First-principles data

Calculations on monoclinic LiCd3InS5 in Pm with HSE06+D3 yield a formation energy of -0.81 eV per atom.
With DFT-r2SCAN, we obtain for tetragonal Nb11W2InSe2 in P4/mmm a formation energy of -0.20 eV per atom.
With DFT-r2SCAN, we obtain for Zr3Si4Se in I-4m2 a formation energy of -0.94 eV per atom.
Calculations on tetragonal MoGaAl in I41md with DFT-HSE06 yield a formation energy of -0.30 eV per atom.
With r²SCAN+U, we obtain for Ni4OF6 in P4/mbm a formation energy of -2.04 eV per atom.
Calculations on triclinic Ag15B16BrO32 in P1 with r²SCANh yield a formation energy of -1.63 eV per atom.
Calculations on cubic Bi3Ga5O12 in Ia-3d with DFT-r2SCAN yield a formation energy of -1.78 eV per atom.
Calculations on orthorhombic BaCaGeO4 in Pnma with DFT-r2SCAN yield a formation energy of -2.75 eV per atom.
With DFT-r2SCAN, we obtain for W5Mo4Re3Si24 in C2/m a formation energy of -0.35 eV per atom.
With r²SCAN+rVV10, we obtain for arsenolite (arsenic(III) oxide) a formation energy of -1.29 eV per atom. Experimentally, As4O6 (Fd-3m) has a formation enthalpy of -1313.9 kJ/mol (octahedral, 298 K).
With DFT-PBEsol, we obtain for Ti3Sn2B4 in P-3m1 a formation energy of -0.78 eV per atom.
Calculations on triclinic Cd15AlGe15BiAs32 in P1 with HSEsol yield a formation energy of -0.11 eV per atom.
Calculations on orthorhombic Cd2TeS in Pna21 with r²SCAN+rVV10 yield a formation energy of -0.64 eV per atom.
Calculations on La4Gd12Al16O47 in Pm with DFT-r2SCAN yield a formation energy of -3.54 eV per atom.
Calculations on KSnPS4 in P21 with DFT-r2SCAN yield a formation energy of -0.74 eV per atom.
With HSE06+D3, we obtain for trigonal Pb4Sb5AsO18Br2 in P3 a formation energy of -1.34 eV per atom.